OH-terminated amorphous Ta2O5 (4.7 OH nm⁻²), reaction Ru(PhEt)(Et-chd) → RuC8H12* + C8H10* (and then C8H10 leaves to the gas; Ru(PhEt)(Et-chd) = (1-ethyl-1,4-cyclohexadiene)(ethylbenzene)ruthenium), 1.27 nm² periodic slab model by rev-vdW-DF2//r2SCAN+rVV10 (remark: not checked against measurements; one patch of a glass that a learned potential made; the slab has a lower form) => adsorbed-product state energy with respect to the isolated reactants (with annealing of the surface) -0.11 eV, reaction energy including product desorption, relative to the separated reactants, with the surface annealed 0.50 eV, E_des of the gaseous product 0.61 eV